r²SCAN+rVV10 run on antipolar orthorhombic (Pbca) HfO2 with Ce on 6.25% of the cation sites, with the dopants filling adjacent cation planes in turn, normal to the polar phase's c axis, supercell of Hf₃₀Ce₂O₆₄, σ_ij = 0 for all components (remark: not checked against measurements) finished: calculated band gap (counting any defect levels) = 2.51 eV